Calculated properties

trigonal MgCaBaCl₆ (P3̄1c, #163) | hybrid DFT (HSE06) | calculated Eg (direct) 6.99 eV | calculated Eg^SOC 6.94 eV
rhombohedral NbLiTeO₆ (R3, #146) | DFT (r2SCAN) | density-of-states mass of conduction electrons 1.5 m0 | effective DOS Nc (T = 300 K) 4.4e+19 cm⁻³ | energy of the next conduction band above the lowest one 1.38 eV | mh 4.0 m0 | hole DOS effective mass 9.9 m0 | VB effective density of states at room temperature 7.8e+20 cm⁻³